Calculated properties

Calculations on the initial uptake of bis(cyclopentadienyl)dihydridomolybdenum after the inhibitor acetylacetone (enol) (100 Pa; a layer with a one-molecule gap in each cell wherever it stays) on bare W(110) versus amorphous Si3N4 with 4.3 NH2 and 4.3 NH per nm² (precursor at 10 Pa) with transition-state theory on r²SCAN+rVV10 (no better than guessing on published processes) (remark: this method missed its lab check on sticking probabilities; first steps on ideal surfaces, not a film's selectivity; one patch of a glass that a learned potential made; the slab has a lower form; this approach missed its lab check on selectivity; uptake on W(110) may be too high) yield an orders of magnitude by which uptake on W(110) is faster than on Si$_{3}$N$_{4}$ at 150 °C of 21.8, an orders of magnitude by which uptake on W(110) is faster than on Si$_{3}$N$_{4}$ at 250 °C of 18.7 and an orders of magnitude by which uptake on W(110) is faster than on Si$_{3}$N$_{4}$ at 350 °C of 16.6.